Calculations on Fe2ZrSn2 [I4/mmm] with PET-OMat-S (machine-learned potential) yield an elastic constant C44 of 39.25 GPa and a Poisson's ratio (Hill average) of 0.364.

With N12, we obtain for BaGa2PbO6 [R-3] (remark: doubtful) a hole mass (harmonic mean over directions) of 2.187 m_e.